When LaScZn17 (R3m) is calculated with DFT-r2SCAN, the Sc NQCC (absolute value) is 2.83 MHz and the maximum scandium nuclear quadrupole resonance (NQR) frequency is 0.606 MHz.
We ran r2SCAN+rVV10 on ZrSe2S (P21/m) and found that its S NQCC (absolute value) is 2.88 MHz and its maximum sulfur nuclear quadrupole resonance (NQR) frequency is 1.64 MHz.
When Ba7Ca2Mn3V2O20 (R-3m, #166) is calculated with r2SCAN+U, the V NQCC (absolute value) is 2.09 MHz and the maximum vanadium nuclear quadrupole resonance (NQR) frequency is 0.448 MHz.
When NaLiCo2Cl6 (C2/c, #15) is calculated with r2SCAN+U+rVV10, the Li NQCC (absolute value) is 0.087 MHz, the maximum lithium nuclear quadrupole resonance (NQR) frequency is 0.044 MHz, the electric field gradient (EFG) V_zz at cobalt nuclei is -0.89 ×10²¹ V/m², the EFG asymmetry parameter η at the Co site is 0.27, the Co NQCC (absolute value) is 9.06 MHz and the maximum cobalt nuclear quadrupole resonance (NQR) frequency is 1.93 MHz.
When MnHP2O7 (P2_1/c, #14) is calculated with r2SCAN+U, the H NQCC (absolute value) is 0.167 MHz and the maximum hydrogen nuclear quadrupole resonance (NQR) frequency is 0.129 MHz.
When CsLiCdBr4 (P2_1/m, #11) is calculated with r2SCAN+rVV10, the Li NQCC (absolute value) is 0.026 MHz, the maximum lithium nuclear quadrupole resonance (NQR) frequency is 0.015 MHz, the electric field gradient (EFG) V_zz at cadmium nuclei is -10.7 ×10²¹ V/m² and the EFG asymmetry parameter η at the Cd site is 0.76.
We ran r2SCAN+rVV10 on Tl6MgI2Br6 (Fm-3m, #225) and found that its Br NQCC (absolute value) is 34.2 MHz and its maximum bromine nuclear quadrupole resonance (NQR) frequency is 17.1 MHz.
We ran r2SCAN+rVV10 on Cs4Rb3KH8 (R-3m) and found that its K NQCC (absolute value) is 0.845 MHz and its maximum potassium nuclear quadrupole resonance (NQR) frequency is 0.423 MHz.